First-principles data

crystal, system, method, remark, segregation energy from a substitutional site in bulk Cu (negative if bound) [eV]
Bi impurity at the fcc-Cu Σ13(431)[-111] STGB, "Cu substitutional site, 1.6 Å off the boundary plane, 1 solute/0.98 nm²", r2SCAN, this method missed its lab check, -1.19